Calculated properties

AlAuSn2 [P-3m1, trigonal]
functional: PBEsol
density: 8.434 g/cm³
mean distance to the nearest neighbour: 2.734 Å
lattice constant a: 4.504 Å
lattice constant c: 5.172 Å
mean distance from the Al site to its 8 nearest neighbours: 2.842 Å